Q: What does r2SCAN on r2SCAN+rVV10 geometries give for a C atom (in C4H10AlO; bonded to 3 H and C; one of 2 alike) of the adsorbed product of the step O-H* + AlMe2(OiPr) → O-AlMe(OiPr)* + CH4 on hydroxylated hexagonal (wurtzite) ZnO(10-10) with terminal OH at 3.0, bridging OH at 3.0 and H2O at 3.0 per nm² (coverage 0.75 per nm²) (remark: the product may have lower forms)?
A: The Bader charge of C (ground state) is 0.06 e, the Bader charge of C (with the core hole, counting its charge) is -1.13 e and the adsorbate's gain of Bader electrons with the core hole (which overstates the charge transfer) is 0.09.

Task: estimate the r2SCAN on r2SCAN+rVV10 geometries result for a C atom (in a molecule with no bond to the surface; bonded to H and 2 C; one of 2 alike) of intact adsorbed Pd(acac)2 on (101) face of alpha-cristobalite SiO2 carrying 4.9 hydroxyls per square nanometre as single silanols (coverage 0.61 per nm²).
Answer: Bader charge of C (ground state) 0.10 e, Bader charge of C (with the core hole, counting its charge) -1.26 e, adsorbate's gain of Bader electrons with the core hole (which overstates the charge transfer) 0.07 and range of the initial-state C 1s shifts over the like atoms (highest less lowest) 0.20 eV

Q: What does r2SCAN on r2SCAN+rVV10 geometries give for a C atom (bonded to 2 C and N) of intact adsorbed aniline on amorphous Si3N4 terminated with 4.3 F and 4.3 NH per nm² (coverage 0.86 per nm²) (remark: one small patch, and a learned potential made the glass; the surface is metastable, as it has a lower form)?
A: The Bader charge of C (ground state) is 0.24 e, the Bader charge of C (with the core hole, counting its charge) is -0.87 e and the adsorbate's gain of Bader electrons with the core hole (which overstates the charge transfer) is 0.12.

Q: What does DFT (r2SCAN) give for the S–P complex (S_C–P_Si) in 4H-silicon carbide [P6_3mc, #186] (4H polytype, charge +1, on the Si site with 4 C at 1.88 to 1.89 Å and the C site with 4 Si at 1.88 to 1.90 Å)?
A: The Bader charge of C (mean over 3 atoms 2.1 Å from the defect's centre) is -2.49 e, the Bader charge of Si (mean over 3 atoms 2.9 Å from the defect's centre) is 2.73 e, the Bader charge of C (mean over 4 atoms 3.4 Å from the defect's centre) is -2.73 e, the Bader charge of Si (mean over 3 atoms 3.5 Å from the defect's centre) is 2.73 e and the Bader charge of C (mean over 3 atoms 4.1 Å from the defect's centre) is -2.74 e.

Task: estimate the DFT (r2SCAN) result for the Mg–C complex (Mg_Al–C_O) in alpha-alumina (charge +1, atom: C with 2 O at 1.55 to 1.59 Å, 2 Al at 2.02 to 2.06 Å and 1 Mg at 2.13 Å, part of the defect).
Answer: Bader charge of C (ground state) -0.52 e

Q: What does r2SCAN on r2SCAN+rVV10 geometries give for a C atom (in C4H10AlO; bonded to H, O and 2 C) of the adsorbed product of the step O-H* + AlMe2(OiPr) → O-AlMe(OiPr)* + CH4 on hydroxylated (001) surface of monoclinic ZrO2 with 7.5 bridging OH groups per nm² (coverage 0.93 per nm²) (remark: the product may have lower forms)?
A: The Bader charge of C (ground state) is 0.52 e, the Bader charge of C (with the core hole, counting its charge) is -0.56 e and the adsorbate's gain of Bader electrons with the core hole (which overstates the charge transfer) is 0.15.